Simulation summary

Compound; Space group; Case; Method; Remark; Result
Al3V; I4/mmm; antisite disorder, D022 structure, long-range order parameter 0.00, where 1 is ordered and 0 random; DFT-PBEsol; a cell changed shape, which a film might not allow; "typical nearest-neighbor distance d(V–V) 2.61 Å; typical separation of V from its nearest Al neighbour 2.65 Å; typical nearest-neighbor distance d(Al–Al) 2.69 Å"
Si₂V; P6₂22; random substitution of vanadium by silicon, concentration 10% on the vanadium sublattice, 3.2 per 100 sites overall; DFT-PBEsol; -; "typical nearest-neighbor distance d(V–V) 3.08 Å; typical separation of V from its nearest Si neighbour 2.48 Å; typical nearest-neighbor distance d(Si–Si) 2.46 Å"